Calculated properties

Formula, Symmetry, Case, Theory, Remark, Result
Si-O bond breaking by HF₂⁻(aq) in SiO₂ modeled as a SiF₃-OSiH₃ cluster, -, "2 further explicit waters, etchant at 1 mol/L, associative path", PBE0-D3(BJ)/SMD//B3LYP-D4, "this method missed its lab check; the change with temperature is unreliable; rough, as its top isn't a saddle", log10 of the pseudo-first-order Eyring rate constant per bond in s⁻¹ at 80 °C and 1 mol/L etchant 7.0
[Mn(C₆H₅O₇)(OH)(H₂O)₄]2- in aqueous media, -, "distorted octahedral, sextet, ligand bound by 1 carboxyl O, protonated at alcohol O; ligand, in any protonation state: citrate", B3LYP-D4/C-PCM with no outer waters, -, O–H bond length for the most positively charged H 0.969 angstrom; zero point energy EZP 596.0 kJ/mol; number of atoms coordinated to Mn 6
the reaction Hf(NH2)CpCl3* → Hf(NH2)CpCl2* + Cl* on Hf/N-terminated HfN(100), -, -, rev-vdW-DF2, this method puts whole depositions too far uphill, reaction energy with each species adsorbed separately -0.58 eV
H-terminated Si₀.₅Ge₀.₅(100)-(2×1) with one H per dimer atom, -, "etch step (*Ge)2(*GeH)SiF + HF(g) + H2O(g) → (*Ge)(*GeH)SiF2 + *GeH + H2O(g) (HF breaking the Si-Ge back bond, with H2O as the proton's relay), at the Si that starts bonded to F at 1.61, Ge at 2.38, Ge at 2.39 and Ge at 2.45 Å, whose 2.39 Å bond breaks, 1.22 nm² cell", rev-vdW-DF2//r2SCAN+rVV10, r2SCAN+rVV10 missed its lab check on barriers; a higher saddle may lie on the way; one random arrangement of the alloy; the saddle covers only a later part of the step, E_act (adsorbed reactants → TS) 0.97 eV; ETS (relative to separated reactants) 0.12 eV
gaseous SiH(N(CH3)2)(NH2)2, -, -, ωB97X-D3(BJ), -, permanent dipole moment 0.78 D
a single Ni adatom on monolayer 1T-ZrS2, -, -, r2SCAN+rVV10, this method missed its lab check on barriers, minimum activation energy for surface diffusion by hopping 1.064 eV
amorphous gallium-zinc oxide (1:2 Ga:Zn), -, "O atom (bonded to 1 Ga and 3 Zn; 3.02 Å from the defect) at an O vacancy (charge 0; the missing O was bonded to 1 Ga and 2 Zn; nearest metals Zn at 1.3 Å, Ga at 1.6 Å, Zn at 1.7 Å, Zn at 3.4 Å and Ga at 3.5 Å)", LAK on r2SCAN geometries, such values missed their lab check; a learned potential made the glass, nuclear quadrupole coupling constant C_Q of ¹⁷O 2.77 MHz
amorphous Al₂O₃ layer between (110)-oriented tungsten electrodes with an additional 6.2 oxygen atoms per square nanometre, -, W atom (bonded to 1 O at 2.24 Å and 10 W at 2.65 to 3.28 Å; bonded to the added W; in the electrode's outer plane) at W on Al's site (2.4 Å into the amorphous Al2O3 from the electrode's outer plane) in a stack, PBEsol ΔSCF on r2SCAN geometries, "atoms' shifts narrowly missed their lab check; one small model of the interface; the stack has a lower, rebuilt form; includes a wider rearrangement of the stack", "ΔEB(W 4f) relative to the same atom in the defect-free system -0.12 eV; ΔEB^initial(W 4f) vs. the same atom without the defect -0.12 eV; W 4f chemical shift due to final-state effects, relative to the same atom in the defect-free system 0.00 eV"
α-As₂Se₃, -, "rhenium on the arsenic site, on the 4e site with 3 Se neighbours at a mean 2.43 Å", DD-RSH-CAM, a lower state may be missing, emission linewidth at 300 K for electron capture by the +1 charge state 0.29 eV
α-cristobalite SiO2(101) with 4.9 single silanols per nm², -, "band of the antisymmetric Si-O stretch of OH bonded to Si (one mode per cell) at the reacting site after the step Si-O-H* + HfCl4 → Si-O-HfCl3* + HCl (earlier: SiCl4 binds at O-H and loses Cl as HCl, then H2O replaces the grafted group's Cl with OH, releasing HCl (three times)), 1.6 nm² cell", DFT (PBEsol), "not checked against measurements; the product may have lower forms; rough, from few k-points", "integrated IR absorption intensity per cell, summed over both in-plane polarisations 210 km/mol"
alpha-quartz GeO2, P3121, "Hf on Ge's site next to a vacancy of O, charge +1, spin 1/2, about C1 symmetry, nucleus: Ge with 4 O at 1.73 to 1.75 Å, 3.19 Å from the atom with the most spin", PBEsol on HSE06 geometries, this charge is never the stable one, ⁷³Ge NQCC (eQV_zz/h) 7.69 MHz; N↑ − N↓ in the atom's Voronoi cell 0.015 electrons
amorphous In-Ga-Zn oxide (In:Ga:Zn = 3:1:1), -, "In atom (bonded to 5 O and 2 H; to 6 O without the defect; 1.94 Å from the defect) at an O vacancy holding two H (charge 0; as two H on metals; the missing O was bonded to 3 In and 1 Zn; nearest metals In at 2.1 Å, In at 2.1 Å, Zn at 2.3 Å, In at 2.5 Å and Zn at 2.9 Å)", r2SCAN meta-GGA, "such values missed their lab check, which had only other elements; a learned potential made the glass", quadrupole coupling constant C_Q of ¹¹⁵In -106 MHz; quadrupolar asymmetry parameter ηQ 0.62
a-InGaZnO₄ with OH coverage of 6.9 nm⁻², -, "C atom (bonded to 2 H, C and Zn; one of 2 alike) of intact adsorbed ZnEt2, coverage 0.43 per nm²", r2SCAN ΔSCF on r2SCAN+rVV10 geometries, "its lab check passed, but had no case like this; one small patch, and a learned potential made the glass; the surface is metastable, as it has a lower form", "C 1s binding energy (referenced to the vacuum level of the adsorbate-free surface, calibrated to one measured line) 288.22 eV"
clean Au(100) surface after uptake of 11.9 S atoms/nm², -, "reaction S(g) → S(surface), 1.34 nm² cell", RPBE//r2SCAN+rVV10, "r2SCAN+rVV10 missed its lab check; a rebuilt layer, which a real surface needn't reach", "avg. reaction energy, zero to current coverage -2.99 eV"
"shorted parallel-plate capacitor made of (0001)-oriented WZ Al₀.₆₇Sc₀.₃₃N and (111)-oriented, titanium-terminated TiN electrodes", -, "8 cation planes thick, ordered alloy with zigzag chains of the rarer cation, rock-salt TiN strained to fit the film, single domain, with Mg in place of all the outermost cations at its top interface, polarized away from the top interface, at the interface that the polarization points toward", r2SCAN+rVV10, not checked against measurements; the electrode is strained by up to 5.6%, areal density of Sc(film)–Ti(electrode) contacts 25.3 per nm²; d_min(Sc_film–Ti_electrode) 2.79 angstrom; ⟨d⟩ of Sc(film)–Ti(electrode) contacts 3.69 angstrom; areal density of Al(film)–Ti(electrode) contacts 21.7 per nm²; d_min(Al_film–Ti_electrode) 2.99 angstrom; ⟨d⟩ of Al(film)–Ti(electrode) contacts 3.01 angstrom
"thermal ALD of CoSi on Co/Si-terminated CoSi(100) from Co(iPr-amd)2, then SiH3Cl", -, "doses: 10 Pa for 2 s then 100 Pa for 10 s, with 5 s purges, iPr-amd: N,N'-diisopropylacetamidinate", a mean-field microkinetic model on rev-vdW-DF2 (worse than guessing on published processes), "this model missed its lab check; growth from the precursor alone may be false; the precursor already loosens a ligand as it lands; the model has no sink for the precursor's carbon, so any that stays limits growth; some by-products' volatility is assumed; no growth of CoSi, with solid SiC favoured; that may be false, as this functional puts deposition too far uphill", net Co growth per cycle at 300 °C 0.00 atoms/nm²; net Si growth per cycle at 300 °C 0.00 atoms/nm²